{"compound": "orthorhombic ordered In0.8Ga0.2P0.2Sb0.8", "space_group": "Imm2, orthorhombic", "method": "DFT-PBEsol", "volume [Å³ per atom]": 31}
{"compound": "Pb6SiGeO2", "space_group": "P4/mmm", "method": "BEEF-vdW", "formation energy [eV per atom]": -0.1}
{"compound": "rhombohedral NpB2Ge", "space_group": "R-3m, rhombohedral", "method": "DFT (LDA)", "magnetic moment [μB per atom]": 0.9}
{"compound": "YbPt5", "space_group": "Cm", "method": "DFT-PBEsol", "lattice constant a [Å]": 9.032, "lattice constant b [Å]": 5.252, "lattice constant c [Å]": 5.212, "density [g/cm³]": 18.84, "mean distance to the nearest neighbour [Å]": 2.708, "β of the conventional cell [°]": 125.0}